First-principles data

gas-phase reaction InH2(OH) → InH2 + OH / a collision-limit estimate on ωB97M(2)//PBE0-D3(BJ) (remark: not checked against measurements) / common logarithm of an upper bound on the high-pressure-limit rate constant in s⁻¹ at 200 °C -26.0 / common logarithm of an upper bound on the high-pressure-limit rate constant in s⁻¹ at 300 °C -18.5 / common logarithm of an upper bound on the high-pressure-limit rate constant in s⁻¹ at 400 °C -13.2
gas-phase reaction GaMe2(acac) → GaMe(acac) + Me, acac: acetylacetonato / a collision-limit estimate on PBE0-D3(BJ) (remark: not checked against measurements) / common logarithm of an upper bound on the high-pressure-limit rate constant in s⁻¹ at 200 °C -16.8 / common logarithm of an upper bound on the high-pressure-limit rate constant in s⁻¹ at 300 °C -10.6 / common logarithm of an upper bound on the high-pressure-limit rate constant in s⁻¹ at 400 °C -6.3
gas-phase reaction InF2(OH) → InF2 + OH / a collision-limit estimate on CCSD(T)//PBE0-D3(BJ) (remark: not checked against measurements) / common logarithm of an upper bound on the high-pressure-limit rate constant in s⁻¹ at 200 °C -19.8 / common logarithm of an upper bound on the high-pressure-limit rate constant in s⁻¹ at 300 °C -13.3 / common logarithm of an upper bound on the high-pressure-limit rate constant in s⁻¹ at 400 °C -8.8
gas-phase reaction AlMe2(NiPr2) → AlMe2 + NiPr2 / a collision-limit estimate on r2SCAN-D4//PBE0-D3(BJ) (remark: not checked against measurements) / common logarithm of an upper bound on the high-pressure-limit rate constant in s⁻¹ at 200 °C -19.4 / common logarithm of an upper bound on the high-pressure-limit rate constant in s⁻¹ at 300 °C -12.6 / common logarithm of an upper bound on the high-pressure-limit rate constant in s⁻¹ at 400 °C -7.8
the gas-phase reaction SiI(NMe2)3 → Si(NMe2)3 + I / a collision-limit estimate on ωB97M(2)//PBE0-D3(BJ) (remark: not checked against measurements) / common logarithm of an upper bound on the high-pressure-limit rate constant in s⁻¹ at 200 °C -21.2 / common logarithm of an upper bound on the high-pressure-limit rate constant in s⁻¹ at 300 °C -14.5 / common logarithm of an upper bound on the high-pressure-limit rate constant in s⁻¹ at 400 °C -9.7
gas-phase reaction PdCp(allyl) → PdCp + allyl / a collision-limit estimate on ωB97M(2)//PBE0-D3(BJ) (remark: not checked against measurements; a structure keeps a stray imaginary mode) / common logarithm of an upper bound on the high-pressure-limit rate constant in s⁻¹ at 200 °C -16.0 / common logarithm of an upper bound on the high-pressure-limit rate constant in s⁻¹ at 300 °C -9.7 / common logarithm of an upper bound on the high-pressure-limit rate constant in s⁻¹ at 400 °C -5.3
gas-phase reaction CI → C + I / a collision-limit estimate on PBE0-D3(BJ) (remark: not checked against measurements) / common logarithm of an upper bound on the high-pressure-limit rate constant in s⁻¹ at 200 °C -15.8 / common logarithm of an upper bound on the high-pressure-limit rate constant in s⁻¹ at 300 °C -10.4 / common logarithm of an upper bound on the high-pressure-limit rate constant in s⁻¹ at 400 °C -6.6
gas-phase reaction Ta(NtBu)(NMe2)3 → Ta(NtBu)(NMe2)2 + NMe2 / a collision-limit estimate on r2SCAN-D4//PBE0-D3(BJ) (remark: not checked against measurements) / common logarithm of an upper bound on the high-pressure-limit rate constant in s⁻¹ at 200 °C -18.4 / common logarithm of an upper bound on the high-pressure-limit rate constant in s⁻¹ at 300 °C -11.6 / common logarithm of an upper bound on the high-pressure-limit rate constant in s⁻¹ at 400 °C -6.8